DFT results

[DFT-r2SCAN] a-InGaZnO4 at a low density of 4.75 g/cm³, In atom (bonded to 5 O; 3.18 Å from the defect) at an O vacancy holding one H (charge +1; as H on metal; the missing O was bonded to 2 In, 1 Ga and 1 Zn; nearest metals Zn at 2.1 Å, Ga at 2.2 Å, In at 2.6 Å, In at 2.7 Å and Ga at 3.3 Å) (remark: not checked against measurements; a learned potential made the glass; without the cell's charged background, about 0.2 eV higher per unit of positive charge; with the core hole its sign may differ): In 1s XPS binding energy shift (initial-state approximation) referenced to the mean of all In sites in the defect-free film = -0.24 eV, initial-state indium 1s core-electron binding energy minus that of the same atom without the defect = 0.20 eV